First-principles data

crystal, symmetry, theory, remark, E_f [eV per atom]
AlGa3As3Sb, R3m, LDA, doubtful: it includes the strain energy of another functional's geometry, -0.27
ZnMg3O4, Imm2, PBEsol, -, -2.43
MgTeO4, I-4, PBEsol, doubtful: two programs disagree under PBEsol, -1.36
Hg3MgTe4, R3m, PET-OMAD-S (machine-learned potential), -, -0.30
InEr3O, Pm-3m, MACE-MPA-0 (machine-learned potential), -, -1.48
Sn4TeSeS6, R3m, r2SCAN+SOC, -, -0.43
C3Ge2Si, P3m1, PBEsol, -, 0.17
Na2HfSeO6, R-3, RPA@r2SCAN, -, -2.02
Ni6HfGe, P-6m2, SCAN+rVV10, -, -0.31
PtNi3Si8, Pm-3m, HSE06, -, -0.37
MgAgGaSe3, Cm, PBEsol, -, -0.65
Hg4CdSe5, Imm2, PET-OMat-S (machine-learned potential), -, -0.28
InBiAu2Cu, P3m1, PBEsol, -, 0.01
InGa3BP5, R3m, HSE06, doubtful: it includes the strain energy of another functional's geometry, -0.26
Zr2Ta3Sc, P-62m, SevenNet-l3i5 (machine-learned potential), -, 0.20
Lu4Ba3O9, R-3, rVV10, doubtful: it includes the strain energy of another functional's geometry, -3.41